Computed values

- ordered Hf0.5Zr0.5O2 (space group No. 65), Hf-site K (K_Hf): DD-RSH-CAM distance from the K atom to its nearest neighbour, O (charge +1) 2.31 Å, displacement of the K atom from the lattice site (charge +1) 0.55 Å, distance from the K atom to its nearest neighbour, O (charge 0) 2.31 Å, displacement of the K atom from the lattice site (charge 0) 0.43 Å, distance from the K atom to its nearest neighbour, O (charge -2) 2.34 Å, displacement of the K atom from the lattice site (charge -2) 0.18 Å
- cubic lanthanum oxide (space group No. 206), interstitial K atom (K_i): DFT (r2SCAN) (remark: this charge state isn't settled) distance from the K atom to its nearest neighbour, O (charge 0) 2.57 Å